First-principles data

compound, symmetry, case, functional, E_vac − E_CBM [eV]
MgCaLi4Si2, R3m, "(11-20) facet, 6.7-Å-thick slab", DFT (PBE), 3.35